Computed values

PBEsol run on Ru2RhNiAl4 [Pmm2], -2% uniaxial strain along [100] finished: ρ(300 K) = 5 μΩ-cm
r²SCAN run on YCu₄Ga₂ [I4/mmm, no. 139], on the lattice of YCu4Al2 finished: ρ(300 K) = 19 μΩ-cm
PBEsol run on Ti₃WZn₂ [P4/mmm, no. 123], on the lattice of Ti3WAl2 finished: ρ(300 K) = 39 μΩ-cm
PBEsol run on LaAu2Ge2 [I4/mmm] finished: ρ(300 K) = 24 μΩ-cm